DFT results

crystal; case; functional; remark; ΔE_FS of a substitutional solute, bulk CoSi₂ site to CoSi₂ fracture surface (negative if bound) [eV]
As in place of Si at the coincident-lattice interface between the Si-terminated (111) face of CoSi₂ and the N-terminated (0001̄) face of wurtzite AlN; 1.10 nm² of interface per solute atom, surface cell ratio 9:13, relative rotation 13.9°, residual AlN strain 0.7% / 0.7%; DFT (r2SCAN); "not checked against measurements; an idealized interface, with no sites tried inside the AlN; the conductor would break within itself first"; -1.52